Computed values

Formula  Symmetry  Method  Result
Ba₃AlSn₂O₉  No. 164  DFT-r2SCAN  mean Bader basin volume (Ba) 20.9 Å³; mean Bader basin volume (Al) 3.4 Å³; mean Bader basin volume (Sn) 9.5 Å³; mean Bader basin volume (O) 12.9 Å³
Nb₃BAs  No. 63  DFT-r2SCAN  nearest neighbours (Nb–B) 2.20 Å; nearest neighbours (Nb–As) 2.61 Å
PuGeOSe₂  No. 11  DFT-r2SCAN  site moments (Pu) 4.01 μB; site moments (O) -0.05 μB
RbCo₅S₈  No. 12  DFT-r2SCAN  electron density of states mass 4.5 m_e; effective density of conduction states at 300 K 2.4e+20 per cm³; distance to the next conduction band 0.17 eV; hole mass 1.7 m_e; hole density of states mass 3.9 m_e; effective density of valence states at 300 K 1.9e+20 per cm³
Zr6IrP2  P-62m  DFT-r2SCAN  states at the Fermi level 0.93 per eV per atom
SrRh₂InGe  No. 129  DFT-r2SCAN  permittivity at 633 nm (ε1) -6.5; permittivity at 633 nm (ε2) 16
Ti₂FeGa₂  No. 141  DFT-r2SCAN  reflectance (450 nm) 53 %; reflectance (550 nm) 55 %; reflectance (633 nm) 59 %; reflectance (650 nm) 59 %
LaRhGeSi  No. 11  DFT-r2SCAN  field gradient Vzz (La) 3.53 ×10²¹ V/m²; field gradient's asymmetry (La) 0.41; quadrupole coupling size (La) 17.6 MHz; highest NQR line (La) 3.70 MHz; field gradient Vzz (Rh) -4.46 ×10²¹ V/m²; field gradient's asymmetry (Rh) 0.88
YTi₂Al₅  No. 139  DFT-r2SCAN  volume 17.7 Å³/atom
Mg₆MnCrO₈  No. 123  r2SCAN+U  bulk modulus 166 GPa
RbTmZnTe3  Cmcm  r2SCAN+rVV10  electron mass (along a) 0.20 m_e; electron mass (along c) 0.98 m_e; electron mass (along b) 3.1 m_e
C4H14GaN  Pnma  r2SCAN+rVV10 shifted to the HSE06 gap  refractive index at 589 nm (along a) 1.60; refractive index at 589 nm (along b) 1.61; refractive index at 589 nm (along c) 1.59